compound; case; theory; remark; ΔEB(Zn 2p) with respect to the pristine-film Zn average [eV]
a-InGaZnO4; "Zn atom (neighbours O at 1.93, 2.06, 2.07, 2.17 and 2.22 Å; nearest metal Zn at 2.66 Å), sample 8, generated by quenching, no defect introduced"; LAK ΔSCF on r²SCAN geometries; "not checked against measurements; a learned potential made the glass"; 0.05